Simulation summary

tetragonal TiSrO$_{3}$ in I4/mcm, #140, Pd$_\text{Ti}$ defect, net magnetization 0 μB (q = 0), 1 μB (q = -1) / HISS + one-dimensional multiphonon theory with HSE06 coupling (remark: depends on the cell's size; may include a distortion of the host itself; other routes probably dominate; such values missed their lab check badly, and real capture can be far faster) / direct non-radiative multiphonon capture cross-section for holes at 300 K, defect initially in charge state -1: 1.4e-19 cm²
a-SiO$_{2}$ surface at a coverage of 4.1 F nm⁻², etch step (*O)SiF3 + CH3F(g) → *OCH3 + SiF4(g) (CH3F breaking the last Si-O back bond; once the site has reacted with 2 HF), Si center with bond distances of 1.56, 1.57 and 1.57 Å to F and 1.60 Å to O before reaction, 1.60 Å bond cleaved, 1.45 nm² simulation cell / r2SCAN+rVV10 (remark: one patch of a glass that a learned potential made; one site of one small amorphous model; the surface is metastable, as it has a lower form) / Si-F distance at the transition state (a bond that the reaction forms): 1.71 Å / O-C distance at the transition state (a bond that the reaction forms): 2.25 Å / scissile F–C bond length in the transition structure: 2.17 angstrom / scissile Si–O bond length in the transition structure: 1.70 angstrom / lower limit for the imaginary reaction-coordinate frequency of the activated complex: 426 cm⁻¹